A surface O atom (bonded to 3 Hf, and to Ru of the adsorbate; 1.4 Å below the adsorbate-free surface's top heavy atom) beside intact adsorbed RuO4 on HfO2(-111) (monoclinic, hydroxylated, 2.3 terminal OH + 2.3 bridging OH + 2.3 H2O per nm²) (coverage 0.76 per nm²) was studied in r2SCAN+rVV10 (remark: a bond of the surface opens), where its d_min(O–Hf) equals 2.10 Å, its longest O–Hf bond equals 2.29 Å and its O–Ru bond length to the adsorbate equals 2.19 Å.

A C atom (bonded to 3 H and O; one of 4 alike) of intact adsorbed Ti(OMe)4 on hydroxylated α-Al2O3 (0001) facet with bridge-bonded OH at a surface concentration of 15.3/nm² (coverage 0.73 per nm²) was studied in PBEsol ΔSCF on r2SCAN+rVV10 geometries (remark: not checked against measurements), where its core-level C 1s binding-energy shift (relative to C bonded to 3 H and O in gaseous Ti(OMe)4) equals -0.92 eV.

the (-201) surface of β (C2/m) Ga2O3 (with water at a chemical potential of -1.0 eV from a free molecule's energy at 0 K, lowest termination found) was studied in r2SCAN+rVV10 (remark: this method missed its lab check), where its E_s equals 0.81 J/m².

the fragmentation of surface-bound Mo(NH)(PF3)4 into surface-bound Mo(PF3)4 and NH on the (001) face of beta-Mo2N terminated by molybdenum and nitrogen was studied in harmonic transition-state theory on optB88-vdW//rev-vdW-DF2 (remark: the same calculation in rev-vdW-DF2 missed its lab check on barriers; further bonds break past the saddle), where its base-10 logarithm of the per-site reverse rate constant in s⁻¹ at 300 °C and unit coverages equals 5.8.

A C atom (bonded to H, C and N; one of 2 alike) of intact adsorbed 1,3-dimethylimidazol-2-ylidene on SiO2 (amorphous, 4.1 surface F per nm²) (coverage 0.69 per nm²) was studied in r2SCAN on r2SCAN+rVV10 geometries (remark: one small patch, and a learned potential made the glass; the surface is metastable, as it has a lower form), where its Q_Bader of C (ground state) equals 0.45 e, its Bader atomic charge q(C) in the core-hole final state, hole charge counted equals -0.79 e and its number of electrons gained by the adsorbate on core-hole formation from Bader analysis, which overestimates the charge transfer equals 0.13.

substitutional H on one Al site 2.8 Å below the Al-terminated RuAl(100) surface (H sits at the side of the vacancy, whose formation is included) was studied in r2SCAN+rVV10 on rescaled rev-vdW-DF2 geometries (remark: the same calculation in rev-vdW-DF2 missed its lab check on pure metals), where its substitutional formation energy of H on the Al site relative to ½ H2(g) and bulk Al equals 4.06 eV and its segregation energy E_seg with respect to the same type of site at a depth of 5.8 Å (negative if this site is favoured) equals -0.19 eV.

Within DFT (PBEsol), Ni_1 on Ru(10-10) is found to have an adatom–Ru bond length (shortest) at the lowest-barrier diffusion transition state of 2.25 Å, a h_TS of the easiest hop (zero at the clean surface's outermost atom) of 1.44 Å, an atoms-in-molecules (AIM) charge at the saddle point of the minimum-barrier hop of 0.03 e and an abs(m_s) of the adatom from Hirshfeld partitioning, saddle point of the lowest-barrier hop of 0.00 μ_B.

A v_N-O_N pair in beta-Si3N4 (on the N site with 3 Si neighbours at a mean 1.73 Å and the N site with 3 Si neighbours at a mean 1.74 Å, net spin 1 μB at charge +1 and 0 μB at charge 0) was studied in HISS + one-dimensional multiphonon theory with HSE06 coupling (remark: one charge is never the lowest (negative U); depends on where the coupling is taken; such values missed their lab check badly, and real capture can be far faster), where its hole capture cross section by direct multiphonon emission at 300 K for the defect in charge state 0 equals 3.6e-19 cm².